DFT results

SrBrCl [Pnma, no. 62] by HSE06 => calculated electronic band gap 6.1 eV
Cu2CaO4 [I41/a, no. 88], spin polarization neglected by PBE => calculated electronic band gap 0.6 eV